Computed values

Q: What does r2SCAN+U+rVV10 give for MnC2O4·3H2O [No. 54]?
A: The theoretical smallest direct gap is 3.03 eV.